Computed values

1. a-InGaZnO4 (cooling rate 3 K/ps), In atom (bonded to 6 O; 3.28 Å from the defect) at an O vacancy (charge 0; the missing O was bonded to 3 In and 1 Zn; nearest metals Zn at 1.7 Å, In at 1.8 Å, In at 2.6 Å, In at 3.1 Å and In at 3.3 Å): DFT-r2SCAN (remark: not checked against measurements; a learned potential made the glass; with the core hole its sign may differ) initial-state In 1s core-level binding energy shift relative to the In average in the defect-free film -0.57 eV, ΔEB(In 1s, initial state) with respect to the same site in the defect-free cell -0.04 eV